Simulation summary

orthorhombic MgZr₂O₅ (Cmcm, no. 63); DFT (PBEsol); relative permittivity εr (electronic contribution, averaged over directions): 4.017; n_avg (long-wavelength limit, mean over directions): 2.004
monoclinic Lu₂Cu₂S₂TeSe (Cm, no. 8); DFT (PBEsol) (remark: doubtful); relative permittivity εr (electronic contribution, averaged over directions): 10.55; n_avg (long-wavelength limit, mean over directions): 3.248